Calculated properties

| Crystal | Symmetry | Case | Method | Remark | Result |
|---|---|---|---|---|---|
| monoclinic Pt$_2$TaSSe$_5$ | Cm | 2D slab, 2 layers thick | DFT (LDA) | - | electronic DOS in a window of about ±0.2 eV centered on the Fermi energy 0.445 states/eV per atom |
| tetragonal Pd$_2$ZrMg | P4/mmm | (110)-oriented surface, 9.1 Å thick | optB88-vdW | - | electronic DOS in a window of about ±0.2 eV centered on the Fermi energy 0.635 states/eV per atom |
| rock-salt strontium polonide | - | - | DFT-PBEsol | - | orientationally averaged electronic relative permittivity ε$_r$,∞ 7.214; long-wavelength index of refraction (isotropic average) 2.686; birefringence Δn (n$_e$ − n$_o$) 0.000 |
| tetragonal CuPt$_2$Y | I4/mmm | - | HSE03 | - | electronic DOS in a window of about ±0.2 eV centered on the Fermi energy 0.272 states/eV per atom; average v$_F$ 7.744 10⁵ m/s |
| monoclinic Bi$_4$Ga$_4$CdS | Cm | point defect Zn$_{Ga}$ (site 4 of 4), 1 in every 12 substituted | DFT-PBEsol | - | unit-cell parameter a 7.619 angstrom; length of lattice vector b 4.403 angstrom; unit-cell parameter c 18.16 angstrom; average distance from the dopant site to its 4 nearest neighbors 2.666 angstrom; volume change per atom -0.729 % |
| rhombohedral CdCl$_2$ (cadmium(II) chloride) | R$\bar{3}$m | 2D slab, 1 monolayer | GLLB-SC | - | m$_e$* 0.55 m_0 |
| monoclinic MoTa | C2/m | (100)-oriented surface, 15.9 Å thick | DFT (LDA) | doubtful | electronic DOS in a window of about ±0.2 eV centered on the Fermi energy 0.715 states/eV per atom |
| Pt4CuAg | I-4m2 | - | hybrid DFT (HSE06) | - | calculated bandgap 0.00 eV |